Computed values

Formula & Space group & Case & Theory & Remark & Result \\
\hline
Sb segregated at the Σ9 (221)[1-10] symmetric tilt grain boundary in bcc Mo & - & substituting for Mo 2.7 Å from the boundary plane, one solute atom per 0.89 nm² & r²SCAN & this method missed its lab check & E_seg vs. substitutional solute in bulk Mo (E_seg < 0: segregation favored) -0.57 eV \\
free-standing ZrO2 slab (parent phase: non-polar orthorhombic Pbcn, orientation: (011), cation layers: 7) & - & indexed on a 5.0 × 5.6 × 5.2 Å cell, bare & LDA on r2SCAN+rVV10 geometries & not checked against measurements; the Pbcn crystal isn't quite a minimum; it may have no barrier to the lower form; only metastable & surface energy σ (mean of both faces) 1.68 J/m² \\
HfSiO4 & I41/amd & interstitial N, in the lowest form on its migration path & r²SCAN & not checked against measurements & ΔV_rel (q = +3, E_F = E_V) 8.5 Å3; relaxation volume at charge +3, Fermi level at the bottom of the conduction band 20.5 Å3 \\
In2O3 (Ia-3) with Se on 2.08% of the O sites (9.5×10²⁰ cm⁻³) & - & periodic array of neutral dopants, at the undoped r2SCAN lattice, no spin-orbit coupling & LAK on r2SCAN geometries & the same calculation in HSE06 missed its lab check; other states lie between the host-like edges & calculated E_g(doped) − E_g(undoped), taken between host-like band edges 0.117 eV \\
monoclinic HfO2 (-111) surface after fluorination (18.3 × 10¹⁴ F atoms/cm²) & - & surface Hf atom (bonded to 4 F and 4 O; 2.2 Å below the adsorbate-free surface's top heavy atom) beside intact adsorbed CF3COOH, coverage 0.76 per nm² & r2SCAN+rVV10 & the surface is metastable, as it has a lower form; a bond of the surface opens & minimum Hf–F bond length 1.89 Å; longest Hf–F bond length 2.24 Å; minimum Hf–O bond length 2.09 Å; longest Hf–O bond length 2.44 Å \\
IrAl & Pm-3m & palladium diffusion by exchange with a vacancy, on Ir's site, paired with a vacancy of Ir & optB86b-vdW on r2SCAN geometries & not checked against measurements & solute–vacancy binding enthalpy at 0 K (positive when the pair is bound) -0.05 eV \\
lanthanum and chlorine co-doped monoclinic ZrO2 (P21/c) with cation-site and anion-site dopant fractions of 6.25% and 3.12% respectively & - & stress-free, one quasi-random Zr30La2O62Cl2 cell & r2SCAN+rVV10 & - & crystal density 5.882 g/cc; effective polar phonon frequency 325 1/cm \\
Mo(C6H6)(CO)2···H2O precursor complex on the gas-phase oxidative-addition pathway to MoH(C6H6)(OH)(CO)2 & - & singlet & ωB97X-D3(BJ) & - & distance between the O and H atoms whose bond is broken in the reaction 0.97 Å; O–H Mayer BO (bond cleaved in the reaction) 0.96; Mo–O distance (bond formed in the reaction) 2.33 Å; Mayer bond order for the molybdenum–oxygen bond established in the course of the reaction 0.31; Mo–H distance (bond formed in the reaction) 2.76 Å; Mayer bond order for the molybdenum–hydrogen bond established in the course of the reaction 0.00 \\
Ti2AlN & P6_3/mmc & interstitial gallium (Ga_i) diffusion & PBEsol on r2SCAN geometries & not checked against measurements & migration energy in the (001) plane 0.18 eV; E_m (3D), upper bound 8.32 eV; formation energy of the highest transition state for Ga migration, referenced to bulk Ga 1.82 eV \\
polar-oriented GaN with Si3N4 overlayers & - & N atom (bonded to 3 Si at 1.72 to 1.73 Å; 2.8 Å from the defect's centre; 3.5 Å into the amorphous Si3N4 from the interface at the Ga face (0001) of GaN) at an N vacancy (charge +3; 5.1 Å into the amorphous Si3N4 from the interface at the Ga face (0001) of GaN) in a stack & PBEsol ΔSCF on HSE06 geometries & atoms' shifts narrowly missed their lab check; one small model of the interface; includes a wider rearrangement of the stack; a lower structure may be missing; includes this model's interface dipole & N 1s core-level shift relative to the mean binding energy inside defect-free GaN 1.18 eV; initial-state term of the N 1s XPS chemical shift, measured from the mean peak position within the GaN layer of the defect-free model 0.32 eV; final-state contribution to the N 1s binding-energy shift relative to the mean line inside defect-free GaN 0.86 eV \\
amorphous indium gallium oxide with an atomic In:Ga ratio of 2:1 & - & O atom (bonded to 2 In and 1 Ga; 2.93 Å from the defect) at an O vacancy holding one H (charge -1; as H on metal; the missing O was bonded to 2 In and 1 Ga; nearest metals Ga at 1.5 Å, In at 2.0 Å, In at 2.6 Å, In at 3.2 Å and Ga at 3.2 Å) & r²SCAN & not checked against measurements; a learned potential made the glass; it may ionize in a larger cell; metals trap two of the electrons, and in HSE06 such forms are almost never as stable as charge +1; without the cell's charged background, about 0.2 eV higher per unit of positive charge; with the core hole its sign may differ & initial-state oxygen 1s core-electron binding energy minus its mean value in the film without defects -0.48 eV; O 1s binding energy shift without final-state effects, relative to the same atom in the absence of the defect -0.13 eV \\
interstitial Co in amorphous MgAl2O4 & - & charge 0, mean over cells' lowest sites & r2SCAN+rVV10 on r2SCAN geometries & not checked against measurements; a learned potential made the glass & solution energy with respect to elemental bulk Co 3.01 eV; insertion energy relative to an isolated Co atom -1.89 eV \\
iPrOH adsorbed on bare Al(111) & - & coverage 0.91 per nm², intact & r2SCAN+rVV10 & - & work function change upon adsorption -1.05 eV \\
SiH2Cl2* → SiH2Cl* + Cl* reaction on dmap-precovered (1.9 dmap/nm²) NiSi(111) with Ni/Si termination & - & 1.54 nm² cell, dmap: 1-dimethylamino-2-propoxide & harmonic transition-state theory on optB88-vdW//rev-vdW-DF2 & the same calculation in rev-vdW-DF2 missed its lab check on clean surfaces' barriers; the layer has a lower arrangement that the search missed; the barrier may be too high, as the path starts above the reactants' lowest state; only an estimate, as no saddle converged & log₁₀(k_−1/s⁻¹), reverse step, per site with θ = 1 for each reacting adsorbate, T = 300 °C -4.3; log10(reaction probability per collision from the gas) at 300 °C, site blocking by the layer ignored -5.3 \\
(100)-oriented TiN with 22.4 × 10¹⁴ oxygen atoms/cm² added to its bare surface & - & recoil ejection of O from the surface, kick along the outward normal to the O atom, which has 2 O-Ti bonds to the surface and is outermost, 0.71 nm² cell at 0 K & r2SCAN molecular dynamics & not checked against measurements & residual outward E_k of escaped O (est., E_recoil = 9.905 eV) 0.28 eV; residual outward E_k of escaped O (est., E_recoil = 12.6 eV) 3.26 eV \\
aqueous-phase reaction [Cu(C2H8N2)2(H2O)2]²⁺ + C2H8N2 → [Cu(C2H8N2)3]²⁺ + 2 H2O & - & ligand, in any protonation state: ethylenediamine & ωB97M-V/SMD//B3LYP-D4 with no outer waters & this method missed its lab check; the method's mean absolute error on like measurements is 9.3 log units & log10 of the stability constant at 25 °C 1.9; standard reaction free energy ΔG° at 25 °C -10.8 kJ/mol \\
OH-terminated SiO2(101) (α-cristobalite, single silanols, 4.9 OH nm⁻²) & - & etch step (*NH)Si(CH3)3 + H2O(g) → *NH2 + Si(CH3)3(OH)(g) (H2O breaking the last Si-N back bond), 1.63 nm² cell & RPBE//r2SCAN+rVV10 & not checked against measurements; a better way to the gas may need less & E_des of the gaseous product -0.04 eV \\
isolated In atom on suspended defect-free single-layer 2H-MoS2, strained 2% biaxially in tension & - & - & r2SCAN+rVV10 & not checked against measurements & through-sheet diffusion barrier from where the atom lands 5.58 eV \\
clean Ge(001)-2×1 & - & reaction AsH3(g) → AsH2* + H* (dissociative adsorption; AsH2 goes to the B atom and H to the Ge atom) at the two atoms of one dimer (bare Ge and bare B), 2.56 nm² cell & rev-vdW-DF2//r2SCAN+rVV10 & not checked against measurements & adsorption energy before reaction, E(adsorbed) − E(separated) -0.70 eV; E_rxn (product vs. separated reactants) -1.33 eV; best-site reaction energy, separated reactants to product (best of the sites found) -1.72 eV \\
ordered Hf0.5Zr0.5O2 & Pc & tungsten-on-hafnium substitution complexed with a lanthanum-on-zirconium substitution, polar orthorhombic phase, Hf and Zr in alternate (001) planes, charge -2, spin 3/2, about C1 symmetry, nucleus: Hf with 7 O at 2.04 to 2.25 Å, 3.41 Å from the atom with the most spin & DD-PBE0 on HSE06 geometries & - & spin-up minus spin-down electron count in the atom's Voronoi cell 0.009 electrons \\
S diffusion along the coincidence interface of Cu(111) with two sheets of graphene & - & matched at 12:13 surface cells, rotated by 16.1°, graphene strained by -1.5% and -1.5% & rev-vdW-DF2 & the same calculation in r2SCAN missed its lab check; an idealized interface & E_m(S_Cu–V_Cu) along [-101] 0.44 eV; E_m(S_Cu–V_Cu) along [1-21] 0.44 eV; sulfur interstitial or interstitialcy migration barrier in the [-101] direction 0.16 eV; sulfur interstitial or interstitialcy migration barrier in the [1-21] direction 0.16 eV \\
Ca adatom on a free-standing 1H-NbS2 monolayer containing a single top-layer S vacancy & - & - & RPBE on rev-vdW-DF2 geometries & not checked against measurements & ΔE‡ for downward passage through the sheet, relative to the landing site on the upper face 3.80 eV; E_a for penetration of the sheet from below, from the landing site 3.80 eV \\
tantalum hemicarbide & P-3m1 & chromium diffusion by exchange with a vacancy, on Ta's site, paired with a vacancy of Ta & PBEsol on r2SCAN geometries & - & transition-state chromium magnetic moment 0 μ_B \\
rutile SnO2 & P42/mnm & Zn on Sn's site, charge -1, spin 1/2, about Cs symmetry, nucleus: Sn with 6 O at 1.99 to 2.16 Å, 2.16 Å from the atom with the most spin & DD-PBE0 on HSE06 geometries & - & spin-up minus spin-down electron count in the atom's Voronoi cell -0.006 electrons \\